{"formula": "In5PN2Sb2", "sg": "C2/m", "xc": "r2SCAN", "remark": "doubtful: it relaxed to a cell whose proportions differ from the given one's by over 8%", "softest optical mode frequency at q = 0 (negative if unstable) [cm⁻¹]": -64.04}
{"formula": "SiO2", "sg": "P21/c", "xc": "PBEsol", "softest optical mode frequency at q = 0 (negative if unstable) [cm⁻¹]": 17.94, "mean high-frequency relative permittivity": 2.275, "orientationally averaged refractive index in the long-wavelength limit": 1.508, "experimental value": "SiO2 (phase not stated): electronic permittivity = 2.3 (square of refractive index); SiO2 (quartz, P3121): refractive index = 1.553 (at 589.3 nm, 293 K)"}
{"formula": "ordered Sr0.5Ca0.5I2", "sg": "P2/m", "xc": "r2SCAN+D3(BJ)", "softest optical mode frequency at q = 0 (negative if unstable) [cm⁻¹]": 37.34}
{"formula": "FeCu2Ga4", "sg": "I4/mmm", "xc": "HSE06", "softest optical mode frequency at q = 0 (negative if unstable) [cm⁻¹]": 76.42}
{"formula": "K2AgIrCl6", "sg": "P-3m1", "case": "+1% uniaxial strain along [1-100]", "xc": "MACE-MPA-0 (machine-learned potential)", "softest optical mode frequency at q = 0 (negative if unstable) [cm⁻¹]": -31.47}
{"formula": "CsLiCdS2", "sg": "I-4m2", "xc": "MACE-MPA-0+D3(BJ) (machine-learned potential)", "softest optical mode frequency at q = 0 (negative if unstable) [cm⁻¹]": 49.62}
{"formula": "Au2SnSb", "sg": "R-3m", "xc": "HSE06", "softest optical mode frequency at q = 0 (negative if unstable) [cm⁻¹]": 76.05}
{"formula": "SrGaAlTe4", "sg": "P4/nbm", "xc": "r2SCAN", "softest optical mode frequency at q = 0 (negative if unstable) [cm⁻¹]": 42.84, "mean high-frequency relative permittivity": 7.013, "orientationally averaged refractive index in the long-wavelength limit": 2.648}
{"formula": "ordered InAs0.875Sb0.125", "sg": "P-4m2", "xc": "r2SCAN", "softest optical mode frequency at q = 0 (negative if unstable) [cm⁻¹]": 47.08, "Tr(κL)/3 at 300 K [W/m-K]": 15.58, "κph(300 K) perpendicular to the c axis [W/m-K]": 15.51, "κL along the c axis at 300 K [W/m-K]": 15.72, "directionally averaged lattice thermal conductivity at 300 K without isotope scattering [W/m-K]": 15.61}
{"formula": "Ag3SiF7", "sg": "Cm", "case": "biaxially strained by +3% in the (100) plane", "xc": "PBEsol", "softest optical mode frequency at q = 0 (negative if unstable) [cm⁻¹]": 23.77}
{"formula": "TaPt", "sg": "Cmcm", "xc": "r2SCAN", "softest optical mode frequency at q = 0 (negative if unstable) [cm⁻¹]": 82.82}
{"formula": "AgNaSn2Br6", "sg": "R3", "case": "fixed AgNaSn2Cl6 cell", "xc": "PBEsol", "softest optical mode frequency at q = 0 (negative if unstable) [cm⁻¹]": 26.04}